DFT results

[r2SCAN meta-GGA] HfNb3Mo2Ge4 (space group Amm2): ρ_calc = 9.464 g cm⁻³, mean nearest-neighbour distance = 2.594 angstrom, a-axis lattice constant = 3.649 angstrom, b-axis lattice constant = 9.445 angstrom, c lattice constant = 9.567 angstrom, mean distance d_avg of the 6 nearest atoms from the Nb site = 2.690 angstrom
[DFT (PBEsol)] Cs₂NaO₉Ta₃ (space group P3̄m1): ρ_calc = 8.131 g cm⁻³, mean nearest-neighbour distance = 2.187 angstrom, a-axis lattice constant = 5.737 angstrom, c lattice constant = 6.991 angstrom, mean distance d_avg of the 12 nearest atoms from the Cs site = 2.878 angstrom
[HSE06+D3] CH4P2Se (space group P21212), at 0.5 GPa: ρ_calc = 2.035 g cm⁻³, mean nearest-neighbour distance = 1.506 angstrom, avg. 1NN shell distance (Se site) = 1.786 angstrom
[r2SCAN meta-GGA] Pt6Pd5Si (space group Cmmm): ρ_calc = 16.16 g cm⁻³, mean nearest-neighbour distance = 2.696 angstrom, a-axis lattice constant = 3.879 angstrom, b-axis lattice constant = 11.91 angstrom, c lattice constant = 7.696 angstrom, mean distance d_avg of the 12 nearest atoms from the Pd site = 2.768 angstrom